Calculated properties

[r²SCAN] MoSrBa₂O₆ (P2₁/c, No. 14): bulk over shear modulus = 2.99, longitudinal sound speed = 5.26 km/s, transverse sound speed = 2.53 km/s, mean sound speed = 2.84 km/s, Debye temperature = 337 K, minimum lattice thermal conductivity = 0.91 W/(m K)